| Formula | Space group | Case | Functional | Second-best-axis μp at room temperature computed with AMSET [cm²/Vs] | POP share of the total hole scattering rate at room temperature (pure crystal) [%] | 1/τ_POP (holes, pure crystal, 300 K) [per ps] | Hole mobility at p = 10¹⁹ cm⁻³ and 300 K (AMSET) [cm²/Vs] | AMSET electrical conductivity at room temperature for a hole concentration of 10¹⁹ cm⁻³ [S/cm] | AMSET best-axis power factor S²σ at optimal hole doping at room temperature [μW/(cm K²)] |
|---|---|---|---|---|---|---|---|---|---|
| SnGeO3 | #148 | temperature: 300, carriers: holes, doping: 19 | DFT (r2SCAN) | 72 | 89 | 34.8 | 59 | 95 | 5.2 |
| ScSnS3 | #148 | temperature: 300, carriers: holes, doping: 19 | DFT (r2SCAN) | 5 | 89 | 168.0 | 14 | 22 | 59.5 |